Computed values

r2SCAN run on In-Ga-Zn oxide (amorphous, 3:2:1 metal atomic ratio), In atom (bonded to 5 O; to 6 O without the defect; 3.00 Å from the defect) at interstitial H (charge -1; as a hydroxyl; nearest metals Ga at 2.4 Å, Zn at 2.6 Å, In at 2.7 Å, Ga at 2.8 Å and In at 2.9 Å) (remark: such values missed their lab check, which had only other elements; a learned potential made the glass; it may ionize in a larger cell; metals trap two of the electrons, and in HSE06 such forms are almost never as stable as charge +1) finished: nuclear quadrupole interaction constant C_Q(¹¹⁵In) = -174 MHz, electric field gradient asymmetry parameter = 0.28
DD-PBE0 + transition-state theory with r2SCAN prefactors run on interstitial H in amorphous In-Ga-Zn oxide (In:Ga:Zn = 10:1:1), 177-atom sample no. 1 (remark: a learned potential made the glass; the activation energy is too high, to judge by measurements; the highest saddle's energy is only estimated) finished: activation energy of the defect's diffusivity at charge +1, 100 to 400 °C = 1.71 eV, log10 of the frequency factor D0 for diffusion in cm²/s, charge +1, 100–400 °C = -0.5
harmonic transition-state theory on RPBE//rev-vdW-DF2 run on CH₂CH* → CH₂C* + H* on Cu(111) finished: log10 of the forward rate constant in s⁻¹ at 200 °C = 3.6, log10 of the forward rate constant in s⁻¹ at 300 °C = 5.2, log10 of the forward rate constant in s⁻¹ at 400 °C = 6.4, log10 kb (s⁻¹ per site, unit coverages) at 300 °C = 6.9
PBEsol run on amorphous Ta36Al54N10, melt-quenched (remark: a learned potential made the glass) finished: total DOS per atom at the Fermi energy = 0.46 states/(eV atom)
HSE06 run on H interstitial near the SiO₂–Si(111) interface, within amorphous SiO₂, 2.0 Å off interface 2, attached to 1 O in charge state q = +1, to 1 H in charge state q = -1 (remark: one site in one model; the defect moves or rebonds away from this site) finished: total spin magnetic moment (q = 0) = 1 Bohr magnetons, distance from the H atom to its nearest bonded neighbour, H, charge state 0 = 0.744 angstrom, IAO atomic charge of H for the defect in charge state 0 = 0.01 e, Hirshfeld spin moment of the Si atom carrying the most spin, charge state 0 = 0.57 Bohr magnetons
RPBE//rev-vdW-DF2 run on surface dissociation step Al(C₂H₅)₃I* + * → Al(C₂H₅)₃* + I* on Al/Sc-terminated Al₃Sc(111) finished: Ea from the adsorbed reactant = 0.19 eV
r2SCAN+rVV10 run on hydrogenated amorphous Si network (H₁₂Si₁₀₈) in which 10% of the atoms are H, one Ne atom, solute at rest in its lowest-energy site in one amorphous cell, centred 2.47 Å from the nearest atom of the solute-free host, minimum solute–host separation r(Ne–H) = 2.41 Å (remark: a learned potential made the glass; bonds of the glass change) finished: highest harmonic vibrational wavenumber of the guest in the rigid glass = 100 cm-1, harmonic wavenumber ν̃ of the 2nd highest guest mode in a rigid glass matrix = 70 cm-1, 3rd highest harmonic frequency from the guest-only partial Hessian = 40 cm-1
scalar-relativistic Hartree-Fock run on isolated I⁰–Ba⁰ atom pair, b = 0 trajectory on the lowest electronic state found, as a function of relative translational energy (remark: not checked against measurements) finished: distance of closest approach at 1000 eV = 0.757 angstrom, distance of closest approach at 3000 eV = 0.540 angstrom
DD-PBE0 on HSE06 geometries run on diamond cubic Si (Fd-3m), S on Si's site next to interstitial O, charge +1, spin 1/2, about C1 symmetry, nucleus: Si with 4 Si at 2.35 to 2.36 Å, 5.78 Å from the atom with the most spin finished: spin density integrated over the atom's Voronoi cell = 0.018 electrons
DD-RSH-CAM run on HfSiO4 (I41/amd), P on O's site (remark: a further charge may be stable; this method missed its lab check) finished: highest stable charge state = 5 e, lowest stable defect charge state = -1 e
r2SCAN run on amorphous InGaZnO₄, O atom (bonded to 2 In and 1 Ga; 3.45 Å from the defect) at an O vacancy holding two H (charge 0; as two H on metals; the missing O was bonded to 2 In and 1 Zn; nearest metals In at 2.0 Å, In at 2.4 Å, Zn at 3.2 Å, Ga at 3.3 Å and Ga at 3.6 Å) (remark: such values missed their lab check; a learned potential made the glass) finished: ¹⁷O QCC (C_Q) = 6.44 MHz, electric field gradient asymmetry parameter = 0.30
ωB97M-V//ωB97X-D3(BJ) run on gaseous Cu(O2CH)2, name: bis(formato)copper finished: energy change on anion relaxation after vertical electron attachment (with structural rearrangement) = -1.36 eV